{"formula": "tetragonal V3Ni2", "sg": "I4/mmm", "case": "-1% uniaxial deformation along [001]", "xc": "r²SCAN", "unit cell dimension a [Å]": 2.508, "c-axis lattice parameter [Å]": 18.88, "D_calc [g cm⁻³]": 7.557, "nearest-neighbor distance averaged over all atoms [Å]": 2.508, "shortest Ni nearest-neighbour distance [Å]": 2.508, "largest Ni–ligand distance in the first coordination shell [Å]": 2.569}
{"formula": "monoclinic PbHgS2", "sg": "P21/m", "case": "with the lattice vectors of PbSnS2", "xc": "rVV10", "maximum phonon frequency at Γ (simulation cell) [cm⁻¹]": 220.1}
{"formula": "B2 rhodium aluminide", "case": "(110) in-plane biaxial strain of -1%", "xc": "HSE03", "cell volume per atom [Å^3/atom]": 12.9}
{"formula": "hexagonal Fe3Cu3Sb2As", "sg": "P-6", "xc": "r2SCAN+rVV10", "remark": "not the ground state", "cell volume per atom [Å^3/atom]": 16.0}
{"formula": "trigonal Mg2SeI2", "sg": "P-3m1", "xc": "PET-OMAD-S+D3(BJ) (machine-learned potential)", "remark": "without LO-TO splitting", "ω_max(Γ) [cm⁻¹]": 311}
{"formula": "Ag2CoBr4", "sg": "I-42m", "xc": "r²SCAN", "remark": "doubtful", "m_e* [m_0]": 5.93}
{"formula": "tetragonal indium bismuthide", "sg": "P4/nmm", "xc": "rVV10", "remark": "without LO-TO splitting", "ω_max(Γ) [cm⁻¹]": 109}
{"formula": "trigonal SrAlSnH", "sg": "P3m1", "xc": "HSE06", "cell volume per atom [Å^3/atom]": 22.4}
{"formula": "LuWO4", "sg": "Cmmm", "xc": "MACE-MPA-0 (machine-learned potential)", "cell volume per atom [Å^3/atom]": 13.1}
{"formula": "monoclinic Ni4LiSb", "sg": "C2/m", "xc": "r²SCAN", "cell volume per atom [Å^3/atom]": 12.0}
{"formula": "Hf3TiIn", "sg": "Imm2", "case": "+3% uniaxial strain along [100]", "xc": "HSE06", "cell volume per atom [Å^3/atom]": 21.5}
{"formula": "orthorhombic BaSrMg2SiGe", "sg": "Imm2", "xc": "optB86b-vdW", "calculated E_g [eV]": 0.00}
{"formula": "monoclinic TaNbAs2P2", "sg": "Cm", "xc": "PBEsol", "cell volume per atom [Å^3/atom]": 16.6}
{"formula": "tetragonal WNbSi4", "sg": "P4/nmm", "xc": "r²SCAN", "D_calc [g cm⁻³]": 7.699, "nearest-neighbor distance averaged over all atoms [Å]": 2.626, "unit cell dimension a [Å]": 3.236, "c-axis lattice parameter [Å]": 16.03, "mean distance d_avg of the 10 nearest atoms from the Nb site [Å]": 2.680}
{"formula": "cubic TiMo2Pt", "sg": "F-43m", "xc": "TPSS", "average DOS within approximately ±0.2 eV of the Fermi level [states/eV per atom]": 1.423, "Fermi-surface average of v_F [10⁵ m/s]": 2.450}
{"formula": "rhombohedral In2Al5P3As4", "sg": "R3m", "case": "-4.5% uniaxial deformation along [0001]", "xc": "PBEsol", "remark": "doubtful", "ε_s": 11.9}
{"formula": "trigonal CaBiAsO6", "sg": "P312", "xc": "BEEF-vdW", "ΔE_f [eV/atom]": -1.57}
{"formula": "orthorhombic TaNi5", "sg": "Cmmm", "case": "with the lattice vectors of VNi5", "xc": "MACE-MPA-0 (machine-learned potential)", "remark": "without LO-TO splitting", "ω_max(Γ) [cm⁻¹]": 288}
{"formula": "tetragonal RhSn2", "sg": "I4/mcm", "case": "(001) in-plane biaxial strain of +1%", "xc": "MACE-MPA-0 (machine-learned potential)", "remark": "without LO-TO splitting", "ω_max(Γ) [cm⁻¹]": 157}
{"formula": "orthorhombic GaBN2", "sg": "Pmc21", "xc": "HSE06", "calculated E_g [eV]": 4.96}
{"formula": "orthorhombic MnPt5", "sg": "Cmmm", "xc": "HSE06", "remark": "without LO-TO splitting", "ω_max(Γ) [cm⁻¹]": 220}
{"formula": "MgLaGe2", "sg": "P4/mmm", "xc": "SCAN", "average DOS within approximately ±0.2 eV of the Fermi level [states/eV per atom]": 0.451, "Fermi-surface average of v_F [10⁵ m/s]": 7.314}
{"formula": "cubic TiIr2Al", "sg": "Fm-3m", "xc": "rVV10", "cell volume per atom [Å^3/atom]": 14.8}
{"formula": "SrPbS2O8", "sg": "P-3m1", "xc": "HSE06", "cell volume per atom [Å^3/atom]": 16.2}
{"formula": "orthorhombic CsAuCdSe2", "sg": "Cmme", "case": "(001) in-plane biaxial strain of -1.5%", "xc": "PET-OMAD-S (machine-learned potential)", "strain energy per atom [meV atom⁻¹]": 1.097, "mean in-plane stress (negative in compression) [GPa]": -0.402}
{"formula": "rhombohedral Sr2SI2", "sg": "R-3m", "xc": "PET-OMAD-S+D3(BJ) (machine-learned potential)", "remark": "without LO-TO splitting", "ω_max(Γ) [cm⁻¹]": 223}
{"formula": "cubic copper(I) tetracyanoborate", "sg": "P-43m", "case": "(111) in-plane biaxial strain of -1.2%", "xc": "N12", "calculated E_g [eV]": 3.43}
{"formula": "tetragonal Ti2W", "sg": "I4/mmm", "case": "(001) in-plane biaxial strain of +3%, no out-of-plane cell relaxation", "xc": "EAM (force field)", "strain energy per atom [meV atom⁻¹]": 37.74, "mean in-plane stress (negative in compression) [GPa]": 11.27}
{"formula": "tetragonal Ti2Pt2InSb", "sg": "I-42d", "xc": "r2SCAN+SOC", "remark": "doubtful", "m_e* [m_0]": 0.75}
{"formula": "monoclinic Cs3RbAu2P2", "sg": "Pm", "case": "(001) in-plane biaxial strain of -1.5%", "xc": "PBEsol", "cell volume per atom [Å^3/atom]": 32.3}
{"formula": "trigonal ScCu2AlO4", "sg": "P-3m1", "xc": "rev-vdW-DF2", "cell volume per atom [Å^3/atom]": 11.5}
{"formula": "cubic LiScAgAl", "sg": "F-43m", "xc": "HSE06", "K_0 [GPa]": 79}